Simulation summary

Ba2SrCaSe2S2 (No. 10); AM05 (remark: doubtful: it includes the strain energy of another functional's geometry); formation energy from the elements -2.02 eV per atom
Ta3Re3S11Cl (No. 1), closely spaced impurity pair; optB88-vdW (remark: doubtful: it includes the strain energy of another functional's geometry); E_int of the pair (< 0 for attraction) 0.660 eV